Computed values

1. Sn2S3Se (Pmc21), +2.4% uniaxial strain along [010]: SevenNet-l3i5+D3(BJ) (machine-learned potential) volume 24.1 A^3/atom
2. V6BC3 (Amm2): r2SCAN+rVV10+SOC heat of formation -0.59 eV atom⁻¹
3. AlGaIn2O6 (#146), -2.4% uniaxial strain along [1-100]: DFT-PBE (remark: doubtful) hole conductivity effective mass (directional harmonic mean) 1.636 mₑ
4. GaInLi$_2$O$_4$ (P$\bar{6}$m2): DFT-PBE heat of formation -1.66 eV atom⁻¹